compound, space group, method, result
C18H12Br2, P21/c, r2SCAN+rVV10, K_0 13 GPa
La2Cr2Ge2N, C2/m, r2SCAN, occupation n_4s per Ge atom 1.4; normalized first moment of the occupied Ge 4s projected density of states about E_F -8.59 eV; occupation n_4p per Ge atom 3.0; normalized first moment of the occupied Ge 4p projected density of states about E_F -2.40 eV; occupation n_2p per N atom 4.0; normalized first moment of the occupied N 2p projected density of states about E_F -3.69 eV
KTl3Pu2Se6, C2/m, r2SCAN+rVV10, formation energy from the elements -1.16 eV/atom
HfPdPtCu, I-4m2, r2SCAN, electronic density of states N(E_F) with SO coupling 0.35 per eV per atom